Simulation summary

formula, case, functional, remark, final-state contribution to the O 1s core-level shift relative to the substrate peak [eV]
hydroxylated wurtzite ZnO(0001) surface with 5.6 OH per nm² in bridge sites, "surface O atom (bonded to H and 2 Zn; accepting an H bond from O; 0.2 Å above the adsorbate-free surface's top heavy atom; one of 2 alike) beside reacted AlCl3 (split into AlCl2 (on O and Zn) and Cl (on Zn)), at a coverage of 0.92/nm²", r²SCAN ΔSCF on r²SCAN+rVV10 geometries, "its lab check passed, but had no case like this; the slab has an unscreened polarization field; other products may be lower", 1.05